{"formula": "ZnCoCm2O6", "sg": "R-3", "xc": "hybrid DFT (HSE06)", "calculated direct band gap [eV]": 2.67, "bandgap calculated with spin–orbit coupling (SOC) [eV]": 2.14}
{"formula": "MgNiRh2B", "sg": "P4/mmm", "xc": "DFT (r2SCAN)", "net magnetization [T]": 0.16, "spin polarization of the density of states at the Fermi level [%]": -71}
{"formula": "Cs2Se2O5", "sg": "Cm", "xc": "r2SCAN+rVV10", "elastic tensor component C44 [GPa]": 12.9, "elastic tensor component C55 [GPa]": 13.2, "elastic tensor component C66 [GPa]": 11.0, "elastic tensor component C15 [GPa]": -2.0, "elastic tensor component C25 [GPa]": 0.5, "elastic tensor component C35 [GPa]": -4.7}
{"formula": "Zr4Cu3Ga", "sg": "Pmm2", "xc": "DFT (r2SCAN)", "bare plasma frequency ωpl [eV]": 3.00, "root mean square (RMS) electron velocity on the Fermi surface [×10⁵ m/s]": 2.63, "product of electrical resistivity ρ and carrier mean free path λ [×10⁻¹⁶ Ω m²]": 15.5, "minimum plasma energy ħω_p [eV]": 2.03, "maximum plasma frequency [eV]": 3.54, "ρλ along the most favorable axis [×10⁻¹⁶ Ω m²]": 11.7}